Task: estimate the r²SCAN+rVV10 result for a free-standing (010) film of 2 cation layers cut from non-polar orthorhombic (Pbcn) Hf0.5Zr0.5O2 (indexed on a 4.9 × 5.7 × 5.2 Å cell, Hf and Zr in alternate planes, bare) (remark: not checked against measurements; it may have no barrier to the lower form; only metastable).
Answer: tensile surface stress along the 4.95 Å in-plane lattice vector (compression negative) -0.19 N/m, in-plane surface stress normal to the 4.95 Å lattice vector (positive = tensile) -5.94 N/m and shear surface stress along the 4.95 Å cell edge (absolute value) 0.03 N/m